Simulation summary

We ran DFT-r2SCAN on the neutral chlorine vacancy in Cl3La4NS3 (space group #186) (chlorine chemical potential at its upper limit) and found that its ΔEf is 4.41 eV.